Computed values

Q: What does r2SCAN-L give for WRu2Ni in P4/mmm, #123 (ε_[001] = -1%, uniaxial)?
A: The theoretical E_g is 0.00 eV.

Q: What does PBEsol give for InAl4P4Sb in R3m, #160 (ε_[11-20] = -1.5%, uniaxial)?
A: The theoretical E_g is 0.00 eV.